With DFT (PBEsol), we obtain for S substituting for B in Mg2B (C2/m) (1 in 18) a substitution energy E_sub of 0.49 eV.
Calculations on orthorhombic BaInAs (Pnma, #62) with DFT (PBEsol) yield a calculated band-gap energy of 0.00 eV.
Calculations on rhombohedral Ca2Mg4Zn(0001) surface (R-3m, #166) (film thickness 7.4 Å) with HSEsol (remark: doubtful) yield a density of states within about 0.2 eV of the Fermi energy of 0.453 states/eV per atom.
With DFT (PBEsol), we obtain for the (11-20) surface of LiBa2AgP2 (P-6m2) (11.1 Å film) an electron affinity χ of 2.66 eV.
With MACE-MPA-0 (machine-learned potential), we obtain for Al5AsP3Sb (Cm) a V/N of 22.7 Å3/atom.
Calculations on tetragonal YPt2Cu2 (I4/mmm, #139) with DFT (PBEsol) yield a calculated band-gap energy of 0.00 eV.
With hybrid DFT (HSE06), we obtain for the (001) surface of SrZnF4 (I41/a) (8.7 Å film) an E_surf of 0.43 J/m².
Calculations on a (110)-oriented film of CrIr4 (slab thickness ca. 8 Å, Miller indices {210} in the underlying cubic lattice, Ni substitution at the outermost Ir positions) with DFT (LDA) yield a density of states within about 0.2 eV of the Fermi energy of 1.414 states/eV per atom, a degree of spin polarisation around EF of 0.81 % and a maximum site-projected spin moment of 0.114 μB.
Calculations on Hf3TiRh4Si4 (Pm) with PET-OMat-S (machine-learned potential) yield an isotropic aggregate VS of 2.930 km/s and an elastic-constant Debye temperature TD of 390.4 K.
With DFT (r2SCAN), we obtain for rhombohedral Pb2CGe(11-20) surface (R3m, #160) (film thickness 6.1 Å) an E_surf of -0.13 J/m².
Calculations on Cu substituting for Au in ZrAu2Ga (Fm-3m) (1 in 16) with TM yield a density of states within about 0.4 eV of the Fermi energy of 0.353 states/eV per atom.
With GAM, we obtain for monoclinic BiSbAs2Se2 (C2/m, #12) a calculated band-gap energy of 0.00 eV.
With DFT (r2SCAN), we obtain for a neutral Mn antisite on the Fe site in hexagonal Mn3Fe3Ge2 (P-6m2, #187) (24-atom host supercell, chemical potentials taken from the elemental phases) a defect formation energy of -0.16 eV.
Calculations on orthorhombic BaTeSe(100) surface (Imm2, #44) (film thickness 8.7 Å) with r²SCAN+SOC (remark: doubtful) yield a WF of 4.47 eV.
Calculations on hexagonal Ti3Ru2Sn3 (P-62m, #189) with AM05 yield a density of states within about 0.4 eV of the Fermi energy of 0.590 states/eV per atom.
Calculations on a neutral Au-on-Ga antisite (4-fold site) in CaAuZnGa2 (Imm2) (25-atom cell) with hybrid DFT (HSE06) yield a density of states within about 0.4 eV of the Fermi energy of 0.339 states/eV per atom.
With DFT (r2SCAN), we obtain for Sb at the Ge position in tetragonal Pt7AlGe2 (I4/mmm, #139) (1 out of 6) a substitution energy E_sub of 0.44 eV.
With SevenNet-0 (machine-learned potential), we obtain for a neutral vacant O site in calcite-type TiBO3 (40-atom host supercell, chemical potentials taken from the elemental phases) a defect formation energy of 6.19 eV.
Calculations on tetragonal TiMnGa4 (P4/mmm, #123) with hybrid DFT (HSE06) yield a density of states within about 0.4 eV of the Fermi energy of 0.221 states/eV per atom.
With hybrid DFT (HSE06), we obtain for Cl at the Se position (site 2 of 2) in monoclinic In5Se6 (C2/m, #12) (5.56% Cl-doped) a density of states within about 0.4 eV of the Fermi energy of 0.163 states/eV per atom.
With sX-LDA, we obtain for 6H-BaFeO3 (P63/mmc) a maximum site-projected spin moment of 4.539 μB.
Calculations on monoclinic La2Co2PbGe3Si2 (C2, #5) with MACE-MPA-0 (machine-learned potential) yield a V/N of 19.5 Å3/atom.
Calculations on cubic YScAgCu(110) surface (F-43m, #216) (film thickness 4.8 Å) with HSE12 yield a WF of 3.35 eV.
Calculations on orthorhombic Sr2ZnO3 (Immm, #71) with mBEEF yield a V/N of 15.3 Å3/atom.
Calculations on a neutral vacant Sc site (14-fold site) in rhombohedral MgSc4RuGa2 (R-3m, #166) (32-atom host supercell, chemical potentials taken from the elemental phases) with MS0 (remark: doubtful: it includes the strain energy of another functional's geometry) yield a defect formation energy of 2.73 eV.
Calculations on a neutral Si antisite on the Mo site in hexagonal MoSi2C3 (P63mc, #186) (48-atom host supercell) with DFT (r2SCAN) yield an average outward movement of the atoms coordinating the defect site of -0.158 Å and a max. displacement of host atoms of 0.189 Å.
With DFT (PBEsol), we obtain for tetragonal Ca4YIn5(110) surface (P4/mmm, #123) (film thickness 5.4 Å) a calculated band-gap energy of 0.00 eV.
Calculations on Ge substituting for Bi in MgAgBi (P4/nmm) (1 in 8) with SevenNet-l3i5 (machine-learned potential) yield a substitution energy E_sub of 0.08 eV.
Calculations on Sb at the Be position in wurtzite-derived BeSiN2 (1 out of 8) with DFT (r2SCAN) (remark: doubtful: differences from other cells or methods may come from unequal k-meshes, smearings or other settings) yield a maximum site-projected spin moment of 0.171 μB.
With hybrid DFT (HSE06), we obtain for neutral O at an interstitial site in hexagonal PtNi6Sn (P-6m2, #187) (24-atom host supercell, chemical potentials taken from the elemental phases) (remark: doubtful: it includes the strain energy of another functional's geometry) a defect formation energy of 1.24 eV.
Calculations on rhombohedral Ni3Si4(11-20) surface (R-3m, #166) (film thickness 9.0 Å) with hybrid DFT (HSE06) yield a calculated band-gap energy of 0.00 eV.
With DFT (PBEsol), we obtain for P at the Ge position in orthorhombic Si4C3Ge (Amm2, #38) (1 out of 4) a density of states within about 0.4 eV of the Fermi energy of 0.135 states/eV per atom.